DFT results

formula; space group; functional; formation energy [eV/atom]; observed
IrAsSe; Pmn21; r2SCAN+rVV10; -0.59; -
tetragonal La2YbPb; P4/mmm; r2SCAN meta-GGA; -0.46; -
tetragonal CsH3; P4/mmm; HSE06 hybrid DFT; 0.04; -
MoSeS; P-3m1; r2SCAN+rVV10; -0.86; -
cubic CsClO4; F-43m; r2SCAN meta-GGA; -0.71; CsClO4 (rhomb, Pnma): formation enthalpy -437.2 kJ/mol (298 K)
monoclinic BaPtH4; C2/c; r2SCAN+rVV10; -0.65; -
Cr2Ti3CN4; Immm; r2SCAN meta-GGA; -1.31; -
trigonal CaY5P4; P-3m1; DFT (PBEsol); -1.34; -
hexagonal BaHgO2; P-6m2; HSE06 hybrid DFT; -1.62; -
tetragonal Th2AgSb3; P-4m2; DFT (PBEsol); -0.61; -
tetragonal MgTlIn2; P4/mmm; DFT (PBEsol); -0.04; -
trigonal LiYAg2P2; P-3m1; r2SCAN+rVV10; -0.74; -
tetragonal CsBaH3; P4/mbm; r2SCAN+rVV10; -0.42; -
tetragonal RaHI; P4/nmm; r2SCAN+rVV10; -1.40; -
orthorhombic CsYZnSe3; Cmcm; r2SCAN+rVV10; -1.66; -
Pt2CdZn; P4/mmm; r2SCAN meta-GGA; -0.53; -